Task: estimate the HSE result for an unsaturated As bond with As, Ga and In back-bonds, one each, near the interface of Al2O3 on As-terminated In0.5Ga0.5As(001) (1.4 Å into the In0.5Ga0.5As from interface 2, the lower As-terminated (001) face of In0.5Ga0.5As against Al2O3, total charge 0, reaction: among the atoms of As-H + HF, a step that breaks As-H, As-H and Al-F and forms As-F and H-H) (remark: one path at one site in one model; an end point may not be fully relaxed; the path dips below its end; not checked against measurements).
Answer: E_final − [E(isolated neutral passivated site) + E(HF, gas)] 0.73 eV